Simulation summary

At the PET-OMat-S (machine-learned potential) level, HfZrC in Pmn2_1, No. 31 shows a shear modulus (Hill average) of 93.38 GPa, a Young's modulus (Hill average) of 235.5 GPa, a Poisson's ratio (Hill average) of 0.261, a longitudinal speed of sound in a polycrystal of 5.577 km/s, a transverse speed of sound in a polycrystal of 3.172 km/s and an elastic Debye temperature of 409.9 K.